Computed values

When a surface Hf atom (bonded to 6 O, and to Br of the adsorbate; 1.9 Å below the adsorbate-free surface's top heavy atom) beside the adsorbed product of the step O-HfBr3* + H2O → O-HfBr2(OH)* + HBr (earlier: HfBr4 binds at O-H and loses Br as HBr) on HfO2(-111) (monoclinic, hydroxylated, 2.3 terminal OH nm⁻² + 2.3 bridging OH nm⁻²) (adsorbed at an areal density of 0.76/nm²) is calculated with PBEsol ΔSCF on r2SCAN+rVV10 geometries (remark: its lab check passed, but had no case like this; its calibration, in a metal, may not carry over; the product may have lower forms; less sure for a transition metal in a compound), the Hf 4f7/2 core-level binding energy (CLBE, from the surface's pre-adsorption vacuum level, aligned to one measured peak) is 21.10 eV.